amorphous In-Zn-O with In:Zn = 1:2, Zn atom (bonded to 4 O; 3.25 Å from the defect) at an O vacancy (charge 0; the missing O was bonded to 2 In and 2 Zn; nearest metals Zn at 1.7 Å, In at 2.1 Å, In at 2.1 Å, Zn at 2.7 Å and Zn at 3.3 Å)
functional: DFT (r2SCAN)
remark: not checked against measurements; a learned potential made the glass; it may ionize in a larger cell; with the core hole its sign may differ
ΔE_B(Zn 1s, initial state) with respect to the pristine-film Zn average: -0.07 eV
Zn 1s BE shift (initial state only, same atom, defective minus pristine): 0.02 eV

amorphous Ga-Zn-O with Ga:Zn = 1:1, Zn atom (bonded to 3 O; to 4 O without the defect; 2.66 Å from the defect) at an O vacancy (charge +2; the missing O was bonded to 4 Zn; nearest metals Zn at 2.3 Å, Zn at 2.5 Å, Zn at 2.7 Å, Zn at 2.7 Å and Ga at 3.3 Å)
functional: DFT (r2SCAN)
remark: not checked against measurements; a learned potential made the glass; without the cell's charged background, about 0.2 eV higher per unit of positive charge; with the core hole its sign may differ
ΔE_B(Zn 1s, initial state) with respect to the pristine-film Zn average: 0.83 eV
Zn 1s BE shift (initial state only, same atom, defective minus pristine): 0.75 eV

a-In–Ga–Zn–O with cation ratio In:Ga:Zn = 5:1:6, Zn atom (bonded to 4 O; 3.50 Å from the defect) at an O vacancy (charge +2; the missing O was bonded to 1 In and 2 Zn; nearest metals In at 2.2 Å, Zn at 2.7 Å, Zn at 2.8 Å, Zn at 2.8 Å and Zn at 3.0 Å)
functional: DFT (r2SCAN)
remark: not checked against measurements; a learned potential made the glass; includes a lasting rearrangement of the glass; without the cell's charged background, about 0.2 eV higher per unit of positive charge; with the core hole its sign may differ
ΔE_B(Zn 1s, initial state) with respect to the pristine-film Zn average: 0.10 eV
Zn 1s BE shift (initial state only, same atom, defective minus pristine): 0.14 eV

amorphous In-Zn oxide (In:Zn = 1:5), Zn atom (bonded to 4 O; 3.23 Å from the defect) at an O vacancy holding one H (charge -1; as H on metal; the missing O was bonded to 2 In and 1 Zn; nearest metals In at 1.7 Å, Zn at 1.8 Å, In at 2.6 Å, Zn at 2.8 Å and In at 3.0 Å)
functional: DFT (r2SCAN)
remark: not checked against measurements; a learned potential made the glass; it may ionize in a larger cell; metals trap two of the electrons, and in HSE06 such forms are almost never as stable as charge +1; without the cell's charged background, about 0.2 eV higher per unit of positive charge; with the core hole its sign may differ
ΔE_B(Zn 1s, initial state) with respect to the pristine-film Zn average: -0.51 eV
Zn 1s BE shift (initial state only, same atom, defective minus pristine): -0.10 eV

amorphous In-Zn-O with In:Zn = 1:3, Zn atom (bonded to 4 O; 3.82 Å from the defect) at an O vacancy (charge +2; the missing O was bonded to 1 In and 3 Zn; nearest metals Zn at 2.3 Å, Zn at 2.3 Å, Zn at 2.5 Å, In at 2.5 Å and Zn at 3.1 Å)
functional: DFT (r2SCAN)
remark: not checked against measurements; a learned potential made the glass; includes a lasting rearrangement of the glass; without the cell's charged background, about 0.2 eV higher per unit of positive charge; with the core hole its sign may differ
ΔE_B(Zn 1s, initial state) with respect to the pristine-film Zn average: 0.22 eV
Zn 1s BE shift (initial state only, same atom, defective minus pristine): 0.29 eV

a-In–Ga–Zn–O with cation ratio In:Ga:Zn = 1:3:6, Zn atom (bonded to 4 O and 1 H; to 4 O without the defect; 1.76 Å from the defect) at interstitial H (charge -1; as H on metal; nearest metals Zn at 1.7 Å, Zn at 1.8 Å, Zn at 1.9 Å, Zn at 2.4 Å and Ga at 3.1 Å)
functional: DFT (r2SCAN)
remark: not checked against measurements; a learned potential made the glass; usually not the lowest form at this charge; includes a lasting rearrangement of the glass; without the cell's charged background, about 0.2 eV higher per unit of positive charge; with the core hole its sign may differ
ΔE_B(Zn 1s, initial state) with respect to the pristine-film Zn average: 0.19 eV
Zn 1s BE shift (initial state only, same atom, defective minus pristine): 0.13 eV

a-In–Ga–Zn–O with cation ratio In:Ga:Zn = 4:2:3, Zn atom (bonded to 4 O; to 5 O without the defect; 2.50 Å from the defect) at an O vacancy holding one H (charge -1; as H on metal; the missing O was bonded to 1 In, 1 Ga and 1 Zn; nearest metals Ga at 1.8 Å, Zn at 2.5 Å, In at 2.6 Å, Zn at 3.0 Å and In at 3.5 Å)
functional: DFT (r2SCAN)
remark: not checked against measurements; a learned potential made the glass; it may ionize in a larger cell; metals trap two of the electrons, and in HSE06 such forms are almost never as stable as charge +1; without the cell's charged background, about 0.2 eV higher per unit of positive charge; with the core hole its sign may differ
ΔE_B(Zn 1s, initial state) with respect to the pristine-film Zn average: -0.24 eV
Zn 1s BE shift (initial state only, same atom, defective minus pristine): 0.50 eV

amorphous In-Zn oxide (In:Zn = 2:1), Zn atom (bonded to 4 O; 3.32 Å from the defect) at an O vacancy holding one H (charge -1; as H on metal; the missing O was bonded to 3 In; nearest metals In at 1.7 Å, In at 1.9 Å, In at 2.2 Å, In at 3.3 Å and In at 3.7 Å)
functional: DFT (r2SCAN)
remark: not checked against measurements; a learned potential made the glass; it may ionize in a larger cell; metals trap two of the electrons, and in HSE06 such forms are almost never as stable as charge +1; without the cell's charged background, about 0.2 eV higher per unit of positive charge; with the core hole its sign may differ
ΔE_B(Zn 1s, initial state) with respect to the pristine-film Zn average: 0.28 eV
Zn 1s BE shift (initial state only, same atom, defective minus pristine): 0.16 eV

amorphous Ga-Zn-O with Ga:Zn = 5:1, Zn atom (bonded to 4 O; 3.79 Å from the defect) at an O vacancy holding one H (charge +1; as H on metal; the missing O was bonded to 2 Ga and 1 Zn; nearest metals Ga at 1.8 Å, Ga at 2.2 Å, Zn at 2.4 Å, Ga at 2.9 Å and Ga at 3.1 Å)
functional: DFT (r2SCAN)
remark: not checked against measurements; a learned potential made the glass; without the cell's charged background, about 0.2 eV higher per unit of positive charge; with the core hole its sign may differ
ΔE_B(Zn 1s, initial state) with respect to the pristine-film Zn average: 0.09 eV
Zn 1s BE shift (initial state only, same atom, defective minus pristine): -0.26 eV

amorphous Ga-Zn oxide (Ga:Zn = 1:5), Zn atom (with a share of the trapped electrons; neighbours O at 1.95, 2.10 and 2.12 Å; nearest metal Zn at 2.51 Å; 2.79 Å from the defect) at interstitial H (charge -1; as a hydroxyl; nearest metals Zn at 2.4 Å, Zn at 2.4 Å, Zn at 2.5 Å, Ga at 2.6 Å and Zn at 2.8 Å)
functional: DFT (r2SCAN)
remark: not checked against measurements; a learned potential made the glass; metals trap two of the electrons, and in HSE06 such forms are almost never as stable as charge +1; without the cell's charged background, about 0.2 eV higher per unit of positive charge; with the core hole its sign may differ
ΔE_B(Zn 1s, initial state) with respect to the pristine-film Zn average: 0.59 eV
Zn 1s BE shift (initial state only, same atom, defective minus pristine): 0.75 eV

amorphous Ga-Zn-O with Ga:Zn = 1:2, Zn atom (bonded to 4 O; 2.44 Å from the defect) at an O vacancy holding one H (charge -1; as H on metal; the missing O was bonded to 1 Ga and 3 Zn; nearest metals Zn at 1.3 Å, Ga at 1.7 Å, Zn at 2.0 Å, Zn at 2.1 Å and Zn at 3.2 Å)
functional: DFT (r2SCAN)
remark: not checked against measurements; a learned potential made the glass; it may ionize in a larger cell; metals trap two of the electrons, and in HSE06 such forms are almost never as stable as charge +1; without the cell's charged background, about 0.2 eV higher per unit of positive charge; with the core hole its sign may differ
ΔE_B(Zn 1s, initial state) with respect to the pristine-film Zn average: -0.13 eV
Zn 1s BE shift (initial state only, same atom, defective minus pristine): -0.09 eV

a-In–Ga–Zn–O with cation ratio In:Ga:Zn = 3:2:1, Zn atom (bonded to 4 O; 3.74 Å from the defect) at an O vacancy (charge +2; the missing O was bonded to 1 In, 1 Ga and 1 Zn; nearest metals Ga at 2.2 Å, In at 2.5 Å, Zn at 2.6 Å, In at 3.1 Å and Ga at 3.5 Å)
functional: DFT (r2SCAN)
remark: not checked against measurements; a learned potential made the glass; without the cell's charged background, about 0.2 eV higher per unit of positive charge; with the core hole its sign may differ
ΔE_B(Zn 1s, initial state) with respect to the pristine-film Zn average: 0.27 eV
Zn 1s BE shift (initial state only, same atom, defective minus pristine): 0.15 eV

a-In–Ga–Zn–O with cation ratio In:Ga:Zn = 1:4:1, Zn atom (bonded to 5 O; 3.87 Å from the defect) at an O vacancy holding one H (charge -1; as H on metal; the missing O was bonded to 1 In and 2 Ga; nearest metals In at 1.7 Å, Ga at 1.9 Å, Ga at 1.9 Å, Ga at 3.2 Å and Ga at 3.6 Å)
functional: DFT (r2SCAN)
remark: not checked against measurements; a learned potential made the glass; metals trap two of the electrons, and in HSE06 such forms are almost never as stable as charge +1; without the cell's charged background, about 0.2 eV higher per unit of positive charge; with the core hole its sign may differ
ΔE_B(Zn 1s, initial state) with respect to the pristine-film Zn average: -0.39 eV
Zn 1s BE shift (initial state only, same atom, defective minus pristine): 0.02 eV

amorphous InGaZnO4 (cooled at 3 K/ps), Zn atom (with a share of the trapped electrons; neighbours O at 2.00, 2.05 and 2.08 Å; nearest metal Ga at 2.42 Å; 2.46 Å from the defect) at interstitial H (charge -1; as a hydroxyl; nearest metals Zn at 2.5 Å, In at 2.6 Å, In at 2.7 Å, In at 2.7 Å and In at 2.7 Å)
functional: DFT (r2SCAN)
remark: not checked against measurements; a learned potential made the glass; metals trap two of the electrons, and in HSE06 such forms are almost never as stable as charge +1; includes a lasting rearrangement of the glass; without the cell's charged background, about 0.2 eV higher per unit of positive charge; with the core hole its sign may differ
ΔE_B(Zn 1s, initial state) with respect to the pristine-film Zn average: 0.51 eV
Zn 1s BE shift (initial state only, same atom, defective minus pristine): 0.63 eV

a-In–Ga–Zn–O with cation ratio In:Ga:Zn = 2:1:2, Zn atom (bonded to 4 O; 3.85 Å from the defect) at an O vacancy (charge 0; the missing O was bonded to 2 In and 1 Ga; nearest metals In at 1.5 Å, In at 2.0 Å, Ga at 2.1 Å, Ga at 3.2 Å and Zn at 3.4 Å)
functional: DFT (r2SCAN)
remark: not checked against measurements; a learned potential made the glass; with the core hole its sign may differ
ΔE_B(Zn 1s, initial state) with respect to the pristine-film Zn average: -0.09 eV
Zn 1s BE shift (initial state only, same atom, defective minus pristine): 0.02 eV

amorphous Ga-Zn-O with Ga:Zn = 2:1, Zn atom (bonded to 4 O; 3.49 Å from the defect) at an O vacancy with one H 4.1 Å away (charge -1; as H on metal; the missing O was bonded to 2 Ga and 1 Zn; the metals nearest to the vacant site are Zn at 1.3 Å, Ga at 1.4 Å, Ga at 2.5 Å, Ga at 3.3 Å and Ga at 3.7 Å)
functional: DFT (r2SCAN)
remark: not checked against measurements; a learned potential made the glass; metals trap two of the electrons; includes a lasting rearrangement of the glass; without the cell's charged background, about 0.2 eV higher per unit of positive charge; with the core hole its sign may differ
ΔE_B(Zn 1s, initial state) with respect to the pristine-film Zn average: -0.06 eV
Zn 1s BE shift (initial state only, same atom, defective minus pristine): 0.11 eV